Computed values

[DFT (PBEsol)] TiPd4 (0 0 1) (No. 87), 3.8 Å film: work function Φ = 4.76 eV
[r2SCAN+rVV10] Zr3AlN (No. 63), lead replacing zirconium (Pb_Zr) (14-fold site), 5.56% Pb: density of states N(E) averaged over approximately EF ± 0.4 eV = 0.554 states/eV per atom
[DFT (r2SCAN)] Rb2NaLiTe2 (No. 115), neutral lithium-site vacancy (V_Li), 24-atom cell: net magnetic moment of the simulation cell (spin only) = 0.999 Bohr magnetons, maximum site-projected spin moment = 0.119 Bohr magnetons
[MACE-MPA-0 (machine-learned potential)] In4AlN5 (I-4m2): frequency of the lowest Γ-point optical mode (negative values denote imaginary frequencies) = 79.42 cm⁻¹
[DFT (PBEsol)] H2Cd2O3, freestanding sheet: electron affinity χ = 2.72 eV
[HISS] LaIrO5 (C2/c), N substituting for O (site 1 of 3), 5% N: density of states N(E) averaged over approximately EF ± 0.4 eV = 0.002 states/eV per atom, net magnetic moment of the simulation cell (spin only) = 5 Bohr magnetons, maximum site-projected spin moment = 1.062 Bohr magnetons
[r2SCAN+rVV10] MoRu2Co (P-6m2), (11-20) surface, 4.0 Å film: surface energy per unit area = 2.96 J/m^2
[DFT (PBEsol)] Pb2CdS3 (No. 164), neutral cadmium-site vacancy (V_Cd), 24-atom cell, from the pure elements: E_f = 2.26 eV
[DFT (PBEsol)] YMnFeGe2 (I-4m2), (100) surface, 5.8 Å film: work function Φ = 4.05 eV
[optPBE-vdW] Ag2In (0 1 0) (No. 62), 8.4 Å film: work function Φ = 4.32 eV
[hybrid DFT (HSE06)] Co2AuSe4 (No. 141), tellurium replacing selenium (Te_Se), 1 in 16: ΔE_sub = 0.27 eV
[DFT (PBEsol)] NbAuAl (No. 107): density of states N(E) averaged over approximately EF ± 0.4 eV = 0.495 states/eV per atom
[PET-OMAD-S (machine-learned potential)] Fe4TiSi3 (P4/mmm), neutral Si-on-Ti antisite, 32-atom cell, from the pure elements: E_f = 0.78 eV
[DFT (PBEsol)] ZrNb3CN3 (No. 156): density of states N(E) averaged over approximately EF ± 0.2 eV = 0.417 states/eV per atom, Voigt–Reuss–Hill shear modulus = 165.6 GPa, E_VRH = 422.0 GPa, elastic tensor component C11 = 551.1 GPa, elastic tensor component C12 = 190.0 GPa, elastic tensor component C13 = 181.0 GPa
[PBEsol+SOC] ScIrCoIn (No. 216), neutral antisite indium on the scandium sublattice (In_Sc), 32-atom cell: density of states N(E) averaged over approximately EF ± 0.4 eV = 0.505 states/eV per atom
[hybrid DFT (HSE06)] CsAgCl2 (No. 63): calculated Eg (direct) = 4.057 eV